r2SCAN gives neutral antisite Ga on the As sublattice (site 4 of 4) in GaAl6P3As4 (Imm2) (28 atoms per supercell) (remark: doubtful: the moment doesn't fit the electron count, so bands are partly filled on this k-mesh) a computed largest Eg near the Fermi energy of 0.275 eV and a computed highest occupied to lowest unoccupied eigenvalue gap of 0.000 eV. HSE06 predicts that CaMg3O4 (Pmmm) has a computed largest Eg near the Fermi energy of 5.768 eV and a computed highest occupied to lowest unoccupied eigenvalue gap of 5.768 eV. HSEsol gives Cd substituting for Hg in HgZn3Se4 (Pmn21) (1 in 4) a computed largest Eg near the Fermi energy of 1.627 eV and a computed highest occupied to lowest unoccupied eigenvalue gap of 1.627 eV. HSE06 gives Hg5Zn2Se7 (P1) a computed largest Eg near the Fermi energy of 0.537 eV and a computed highest occupied to lowest unoccupied eigenvalue gap of 0.537 eV. Experiment gives Si0.5Ge0.5 (alloy, amorphous) an optical gap of 1.43 eV (film, hydrogenated a-Si,Ge:H, about 50 at.% Ge, magnetron sputtered, Tauc plot). SOGGA predicts that SiGe (P-4m2) has a computed largest Eg near the Fermi energy of 0.252 eV and a computed highest occupied to lowest unoccupied eigenvalue gap of 0.252 eV. HSE06 predicts that B on the Si site in Ag2CdSiSe2Te2 (C2) (substitution level 1/4) (remark: doubtful: a missing or small moment may come from starting with too little spin, or none) has a computed largest Eg near the Fermi energy of 1.148 eV and a computed highest occupied to lowest unoccupied eigenvalue gap of 0.000 eV. Experimentally, CaF2 (Fm-3m) has a band gap of 12.2 eV. PBEsol+D3 gives α-CaF2 a computed largest Eg near the Fermi energy of 7.161 eV and a computed highest occupied to lowest unoccupied eigenvalue gap of 7.161 eV. HSE06 gives Ba3NiSb2O9 (P-3m1) a computed largest Eg near the Fermi energy of 1.996 eV, a computed highest occupied to lowest unoccupied eigenvalue gap of 1.996 eV and a max. atomic spin moment ms of 1.759 Bohr magnetons. PBEsol predicts that neutral antisite P on the As sublattice (site 3 of 5) in In2Al5P2As5 (Cm) (42 atoms per supercell) has a computed largest Eg near the Fermi energy of 0.978 eV and a computed highest occupied to lowest unoccupied eigenvalue gap of 0.978 eV. vdW-DF-cx predicts that C on the N site (next to 4 In) in In4GaAlN6 (R3) (substitution level 1/12) has a computed largest Eg near the Fermi energy of 0.245 eV and a computed highest occupied to lowest unoccupied eigenvalue gap of 0.000 eV. As measured, undoped Cu2CdSnS4 (tetragonal, I-42m) has a band gap of 1.39 eV. PBEsol predicts that Si substituting for Cu in stannite Cu2CdSnS4 (I-42m) (1 in 8) has a computed largest Eg near the Fermi energy of 0.305 eV and a computed highest occupied to lowest unoccupied eigenvalue gap of 0.000 eV. PBEsol gives I on the Br site (site 2 of 2) in CaHBr2 (P-1) (substitution level 1/16) a computed largest Eg near the Fermi energy of 4.668 eV and a computed highest occupied to lowest unoccupied eigenvalue gap of 4.668 eV. When undoped In2Ge2O7 (C2/m) is measured, the band gap is 4.43 eV. HSE06 predicts that Be on the In site in monoclinic In2Ge2O7 (substitution level 1/6) has a computed largest Eg near the Fermi energy of 3.325 eV, a computed highest occupied to lowest unoccupied eigenvalue gap of 0.175 eV, a total magnetization of the cell of 1 Bohr magnetons and a max. atomic spin moment ms of 0.208 Bohr magnetons. HSE06 predicts that Ge on the Al site (site 3 of 4) in In3Al4P6As (Cm) (substitution level 1/12) has a computed largest Eg near the Fermi energy of 1.687 eV and a computed highest occupied to lowest unoccupied eigenvalue gap of 0.000 eV. HSE06 gives Bi on the Ge site (site 1 of 8) in Ge8SSe6Te (Pm) (substitution level 1/16) a computed largest Eg near the Fermi energy of 0.864 eV and a computed highest occupied to lowest unoccupied eigenvalue gap of 0.000 eV. evGW@r²SCAN predicts that a neutral vacancy on the Te sublattice in K3NbSeTe3 (R3m) (32 atoms per supercell) (remark: doubtful) has a computed largest Eg near the Fermi energy of 1.364 eV and a computed highest occupied to lowest unoccupied eigenvalue gap of 1.364 eV.